DFT results

Calculations on the band of the Si-O stretch of OH bonded to Si (the lower in wavenumber of 2 such; 2 modes per cell) at the reacting site after the step O-H* + Si(nPr)(OMe)3 → O-Si(OMe)3* + C3H8 on amorphous SiO₂ surface with 4.1 OH groups per nm² (1.5 nm² surface cell) with r²SCAN+rVV10 (remark: one small patch, and a learned potential made the glass; the product may have lower forms) yield a ⟨d⟩ of the stretching bonds of 1.624 angstrom, an axial component of the bond's Cartesian interatomic force constant of 26.4 eV/Å² and a share of the assigned vibration in the band of 61 %.
Calculations on the band of the C-N stretch of N bonded to C and Mo (mixed with the rock of CH3 bonded to C; skeletal bend at C bonded to three C and N; the lower in wavenumber of 2 such; one mode per cell) at the reacting site after the step N-H* + Mo(NtBu)2(NMe2)2 → N-Mo(NtBu)2(NMe2)* + HNMe2 on β-Si3N4(0001) with 6.0 NH2 and 6.0 NH per nm² (1.5 nm² cell) with r²SCAN+rVV10 (remark: the product may have lower forms) yield a ⟨d⟩ of the stretching bonds of 1.452 angstrom, an axial component of the bond's Cartesian interatomic force constant of 14.9 eV/Å² and a share of the assigned vibration in the band of 35 %.
Calculations on the band of the C-H stretch of CH bonded to two C (5 modes per cell) at the reacting site after the step Si-H* + SiPh(OMe)3 → Si-SiPh(OMe)2* + MeOH on Si(100)-(2×1), with one H on each dimer atom (1.2 nm² cell) with DFT-PBEsol (remark: the product may have lower forms) yield a ⟨d⟩ of the stretching bonds of 1.097 angstrom.
Calculations on the band of the Zr-O stretch of O bonded to Mo and Zr (mixed with the antisymmetric Zr-O stretch of O bonded to Mo and three Zr; Mo-O stretch of O bonded to Mo and three Zr; one mode per cell) at the reacting site after the step O-H* + MoO2Cl2 → O-MoO2Cl* + HCl on hydroxylated m-ZrO₂(1̄11) with 4.5 bridging OH/nm² (1.3 nm² surface cell) with r²SCAN+rVV10 (remark: the product may have lower forms) yield a ⟨d⟩ of the stretching bonds of 2.243 angstrom and an axial component of the bond's Cartesian interatomic force constant of 1.8 eV/Å².
With DFT-PBEsol, we obtain for the band of the antisymmetric Ru-C stretch of CH bonded to two C and Ru (mixed with the symmetric Ir-C stretch of CH bonded to two C and Ir; skeletal bend at CH bonded to two C and Ru; 2 modes per cell) at the reacting site after the step RuCp2 → Ru(C5H5)* + C5H5* on Ir(111), with a quarter layer of O in fcc hollows (2×2) (1.0 nm² surface cell) (remark: the product may have lower forms) a ⟨d⟩ of the stretching bonds of 2.178 angstrom.
Calculations on the band of the C-H stretch of CH3 bonded to N (3 modes per cell) at the reacting site after the step C-H* + Hf(NMe2)4 → C-Hf(NMe2)3* + HNMe2 on H/diamond(111) (one H on each outermost C) (0.9 nm² surface cell) with r²SCAN+rVV10 (remark: the product may have lower forms) yield a ⟨d⟩ of the stretching bonds of 1.090 angstrom and an axial component of the bond's Cartesian interatomic force constant of 30.2 eV/Å².
With rev-vdW-DF2, we obtain for the band of the O-H stretch of hydrogen-bonded OH bonded to Ga and In (one mode per cell) at the reacting site after the step O-H* + O-SiH2(NEt2)* → (O)2SiH2* + HNEt2 (earlier: SiH2(NEt2)2 binds at O-H and loses NEt2 as HNEt2) on amorphous InGaZnO₄ surface with 6.9 OH groups per nm² (1.2 nm² surface cell) (remark: one small patch, and a learned potential made the glass; the product may have lower forms) a ⟨d⟩ of the stretching bonds of 0.999 angstrom.
Calculations on the band of the Mo-O stretch of OH bonded to three Mo (one mode per cell) at the reacting site after the step H2O → OH* + H* (H2O dissociates at a bond to H) on half a monolayer of O in threefold-hollow sites on Mo(110), 2×1 (1.1 nm² surface cell) with DFT-PBEsol (remark: the product may have lower forms) yield a ⟨d⟩ of the stretching bonds of 2.183 angstrom.
With r²SCAN+rVV10, we obtain for the band of the C-H stretch of CH2 bonded to three Ru (the lower in wavenumber of 2 such; one mode per cell) at the reacting site after the step Me* → CH2* + H* (earlier: Me is adsorbed alone) on bare Ru(0001) (1.0 nm² cell) (remark: the product may have lower forms) a ⟨d⟩ of the stretching bonds of 1.213 angstrom and an axial component of the bond's Cartesian interatomic force constant of 10.0 eV/Å².
With DFT-PBEsol, we obtain for the band of the Ga-H stretch of GaH bonded to three N (2 modes per cell) at the reacting site before the step H* + H* → H2(g) (at two neighbouring top atoms (Ga-H and Ga-H); with H on three top atoms in four) on H-covered Al0.25Ga0.75N(0001) (1.0 nm² cell) a ⟨d⟩ of the stretching bonds of 1.551 angstrom.
Calculations on the band of the symmetric Si-O stretch of O bonded to C and Si (the lower in wavenumber of 2 such; one mode per cell) at the reacting site after the step O-H* + SiPh(OMe)3 → O-SiPh(OMe)2* + MeOH on α-Al₂O₃(0001) (hydroxylated, bridging OH: 15.3 nm⁻²) (1.4 nm² surface cell) with DFT-PBEsol (remark: the product may have lower forms) yield a ⟨d⟩ of the stretching bonds of 1.665 angstrom.
Calculations on the band of the antisymmetric Mo-O stretch of O bonded to Hf and Mo (the higher in wavenumber of 2 such; 2 modes per cell) at the reacting site after the step O-H* + O-MoO2Cl* → (O)2MoO2* + HCl (earlier: MoO2Cl2 binds at O-H and loses Cl as HCl) on hydroxylated monoclinic HfO2(-111), with 2.3 terminal OH and 2.3 bridging OH per nm² (1.3 nm² cell) with DFT-PBEsol (remark: other bonds also changed, which the equation doesn't show; the product may have lower forms) yield a ⟨d⟩ of the stretching bonds of 1.831 angstrom.